Calculated properties

ωB97X-D3(BJ) run on gaseous RuI(CO)3⁺, singlet, cation of: tricarbonyliodoruthenium finished: Ru–I separation = 2.482 Å, center-to-ligand d_min(Ru–C) = 1.866 Å, largest Ru–C separation between centre and ligand = 1.981 Å, smallest angle subtended at ruthenium by two bonded carbon atoms = 90 degrees, widest angle at ruthenium between two Ru–C bonds = 92 degrees, narrowest C–Ru–I angle = 101 degrees
ωB97X-D3(BJ) run on gaseous RuI2⁻, quartet, anion of: ruthenium diiodide finished: Ru(center)–I(ligand) distance = 2.603 Å, θ(I–Ru–I) = 180 degrees
ωB97X-D3(BJ) run on gaseous RuI(CO), name: carbonyliodoruthenium (remark: a ground state's spin is unsure) finished: Ru–I separation = 2.599 Å, Ru–C separation = 1.917 Å, C–Ru–I angle = 173 degrees
ωB97X-D3(BJ) run on gaseous RuI(CO)2⁺, singlet, cation of: dicarbonyliodoruthenium finished: Ru–I separation = 2.468 Å, Ru(center)–C(ligand) distance = 1.853 Å, θ(C–Ru–C) = 89 degrees, C–Ru–I angle = 95 degrees